Mg4Ni2PdCu [C2/m]; MACE-MPA-0 (machine-learned potential); mixing enthalpy with respect to R-3m Mg4Pd3Cu and R-3m Mg4Ni3Cu: 6.807 meV atom⁻¹